Calculated properties

cubic perovskite CaHfO3 (#221) / r2SCAN / conduction-band effective mass 0.52 mₑ
Nb2 O8 Pb3 (#5) / mBJ / conduction-band effective mass 1.48 mₑ
Pb4S2SeTe (Pm), +0.75% biaxial strain in the (100) plane / PBE / conduction-band effective mass 0.28 mₑ
Ag1 Mg1 O4 P1 (#63) / PBEsol / conduction-band effective mass 0.40 mₑ